Simulation summary

| crystal | space group | system | functional | result |
|---|---|---|---|---|
| HfZrAsP | #187 | - | DFT (PBEsol) | lowest optical phonon at the zone centre (negative if imaginary) 90.07 cm⁻¹; resistivity from phonons at 300 K (in the basal plane) 20.43 μΩ cm; resistivity from phonons at 300 K (along c) 30.89 μΩ cm; electron-phonon coupling constant λ 0.152; electrons' mean free path at 300 K 14.65 nm |
| SrCaO2 | #166 | -1.5% (11-20) biaxial strain | DFT (r2SCAN) | lowest optical phonon at the zone centre (negative if imaginary) 145.7 cm⁻¹; mean lattice thermal conductivity at 300 K 10.59 W/(m K); lattice thermal conductivity across the c axis at 300 K 10.83 W/(m K); lattice thermal conductivity along the c axis at 300 K 10.12 W/(m K); mean lattice thermal conductivity at 300 K with a single isotope of each element 10.69 W/(m K) |
| Cs2AuAs | #63 | - | AM05 | lowest optical phonon at the zone centre (negative if imaginary) 27.77 cm⁻¹ |
| Lu4Cu4O4SSe3 | #99 | - | DFT (PBEsol) | lowest optical phonon at the zone centre (negative if imaginary) 45.78 cm⁻¹ |